DFT results

Rb2TeAt6 (I4/m) was studied in DD-RSH-CAM, where its calculated smallest direct gap equals 2.207 eV.
Within PBEsol, Fe5PdNi6 intermetallic (Cmmm, #65) (uniaxial ε_[100] = -4.5%, ε⊥ = 0) is found to have a density of electronic states g(E) within roughly 0.4 eV on either side of the Fermi level of 0.914 states/eV per atom, a degree of spin polarisation around EF of -30.89 %, a max. atomic spin moment ms of 2.603 Bohr magnetons, a strain energy of 21.05 meV atom⁻¹ and a uniaxial stress (tension positive) of -13.06 GPa.
Within HSE06, ScGaAlN3 (scandium gallium aluminum nitride) (P3m1, #156) (applied [0001]–[11-20] shear of +3.6%) is found to have a calculated smallest direct gap of 3.136 eV.
RuPtNi2Ge2 (P4mm) was studied in PBEsol+DMFT, where its largest paramagnetic-state d-shell local moment at long times equals 0.334 Bohr magnetons, its maximum instantaneous local moment of a d shell equals 1.518 Bohr magnetons and its ratio of the quasiparticle effective mass to the band mass equals 1.366.
ordered Sr1.5Ca1.5As2N (P-62m, #189) was studied in MS-B86bl, where its formation energy per atom equals -0.72 eV per atom.
Within PBEsol+DMFT, Y3Ni4As4 (yttrium nickel arsenide) (Immm, #71) is found to have a largest paramagnetic-state d-shell local moment at long times of 0.094 Bohr magnetons, a maximum instantaneous local moment of a d shell of 0.976 Bohr magnetons and a ratio of the quasiparticle effective mass to the band mass of 1.184.
Within HSE06, RhRu4Ni3 intermetallic (P2/m, #10) is found to have a density of electronic states g(E) within roughly 0.2 eV on either side of the Fermi level of 0.852 states/eV per atom, a GH of 149.6 GPa, a modulus of elasticity (Hill average) of 382.4 GPa, a polycrystalline Poisson's ratio ν (Hill average) of 0.278, a longitudinal sound velocity vl (polycrystalline) of 6.527 km/s and a polycrystalline shear wave velocity of 3.618 km/s.
Within PET-OMat-S (machine-learned potential), Mg4NiPd2Ag intermetallic (R-3m, #166) is found to have a GH of 20.52 GPa, a modulus of elasticity (Hill average) of 56.90 GPa, an elastic stiffness coefficient c11 of 138.5 GPa, an elastic stiffness coefficient c12 of 64.75 GPa, an elastic stiffness coefficient c13 of 48.37 GPa and an elastic stiffness coefficient c33 of 150.6 GPa.
ordered Hg0.5Zn0.5S0.5Se0.5 (R3m, #160) was studied in r2SCAN, where its formation energy per atom equals -0.51 eV per atom.
ScPt2Ga7 intermetallic (I4/mmm, #139) was studied in SevenNet-0 (machine-learned potential), where its formation energy per atom equals -0.56 eV per atom.
CdMg5 (P-62m) was studied in LDA, where its density of electronic states g(E) within roughly 0.2 eV on either side of the Fermi level equals 0.368 states/eV per atom.
SrYF5 (Immm) was studied in PBEsol, where its formation energy per atom equals -3.96 eV per atom.
Within PBEsol, BeMnTe2 (beryllium manganese telluride) (I-42d, #122) (remark: not the ground state) is found to have a max. atomic spin moment ms of 4.225 Bohr magnetons.
Within r²SCAN+SOC, Zr2AgNi3In2 intermetallic (P-4m2, #115) (uniaxial strain ε = +3% along [001]) is found to have a density of electronic states g(E) within roughly 0.2 eV on either side of the Fermi level of 0.641 states/eV per atom.
Within PET-OMat-S (machine-learned potential), HfVPd10 intermetallic (C2/m, #12) is found to have an incompressibility of 166 GPa.
CoTeI (P2_1/m, #11) was studied in LDA, where its average electron effective mass equals 0.39 m_0.
Within HSE06, ordered Hg0.25Zn0.75Se0.75Te0.25 (R3m, #160) is found to have a calculated band gap Eg of 1.11 eV.
CuCo5 intermetallic (Cmmm, #65) was studied in PBEsol, where its calculated band gap Eg equals 0.00 eV.
Within PET-OMAD-S (machine-learned potential), A15 Nb3Ir (uniaxial ε_[111] = +1%, ε⊥ = 0) is found to have a strain energy of 1.587 meV atom⁻¹ and a uniaxial stress (tension positive) of 2.965 GPa.
Within HSE06, MnFe7 intermetallic (Fm-3m, #225) is found to have a formation energy per atom of 0.08 eV per atom.
Within r2SCAN, Mg2AgH5 (magnesium silver hydride) (Cmcm, #63) is found to have a cell volume per atom of 10.8 Å3/atom.
YGG (yttrium gallium garnet) was studied in r2SCAN, where its incompressibility equals 176 GPa. In the lab, it shows a bulk modulus of 175 GPa (garnet, single crystal, from measured elastic constants, Brillouin scattering).
zinc-blende ZnSe (initial symmetry R3m) was studied in HSE06, where its calculated smallest direct gap equals 2.471 eV. In experiments on ZnSe (F-43m), the band gap is 2.67 eV (300 K, direct).
IrRh6Cd intermetallic (P4/mmm, #123) was studied in r²SCAN+SOC, where its formation energy per atom equals -0.01 eV per atom.
Within LDA, PtCo2Ni2Si10 (platinum cobalt nickel silicide) (R3m, #160) is found to have a formation energy per atom of -0.53 eV per atom.
Within PBEsol, Ge6Se5Te (C2/m, #12) (uniaxial strain ε = +0.5% along [010]) is found to have a strain energy of 0.124 meV atom⁻¹ and a uniaxial stress (tension positive) of 0.436 GPa.
SnTaO3 (tin tantalum oxide) (C2, #5) ((100) biaxial strain, ε∥ = +1.6%, ε⊥ = 0) was studied in r2SCAN, where its ⟨dNN⟩ equals 2.046 Å, its shortest Ta–neighbor distance in the first coordination shell equals 1.936 Å and its distance from tantalum to the furthest atom in its first coordination sphere equals 2.026 Å.
Within PBEsol, Sr3V2Se7 (strontium vanadium selenide) (I4/mmm, #139) is found to have a formation energy per atom of -1.18 eV per atom.
CaPb4S5 (I4/m) was studied in HSEsol, where its optical absorption threshold at 10 per micron equals 2.240 eV, its reflectivity R(λ = 589 nm) equals 35.53 %, its index of refraction n for 589 nm light equals 3.901, its extinction coefficient k at 589 nm equals 0.432, its index of refraction n for 193 nm light equals 1.292 and its extinction coefficient k at 193 nm equals 1.827.
Co3Pd2Ni intermetallic (Imma, #74) was studied in EAM (force field) (remark: doubtful: it relaxed to a cell whose proportions differ from the given one's by over 8%), where its minimum optical phonon frequency ω_min at the Γ point (imaginary modes negative) equals 94.20 1/cm.
Within PET-OMAD-S (machine-learned potential), Ga3In3P2Sb4 (Cm, #8) is found to have a formation energy per atom of -0.11 eV per atom.
LaZn4Ga2 (Cmmm) was studied in PBEsol, where its formation energy per atom equals -0.35 eV per atom.